DFT results

According to DFT (r2SCAN), Mg3ZnSe3Te in Pm, no. 6 has an avg. NN distance at the Mg site (4 neighbors) of 2.618 Å.
According to DFT (r2SCAN), Zn2CdMg4STe6 in Cm, no. 8 has an avg. NN distance at the Mg site (4 neighbors) of 2.744 Å.
At the DFT (r2SCAN) level, Mg6S5Te in C2, no. 5 shows an avg. NN distance at the Mg site (4 neighbors) of 2.512 Å.
According to DFT (r2SCAN), Pb2MgZnSe4 in Pm, no. 6 has an avg. NN distance at the Mg site (4 neighbors) of 2.570 Å.
At the hybrid DFT (HSE06) level, Mg5S2SeTe2 in Cm, no. 8 shows an avg. NN distance at the Mg site (4 neighbors) of 2.616 Å.
At the DFT (r2SCAN) level, Hg4Mg2SeTe5 in Cm, no. 8 shows an avg. NN distance at the Mg site (4 neighbors) of 2.764 Å.